DFT results

| formula | symmetry | theory | remark | alloy formation enthalpy from the P21/m parent compounds RbKAgP and RbKAgAs [meV atom⁻¹] |
|---|---|---|---|---|
| monoclinic Ag4K4Rb4As3P | Cm, #8 | GAM | doubtful: it includes the strain energy of another functional's geometry | 1.382 |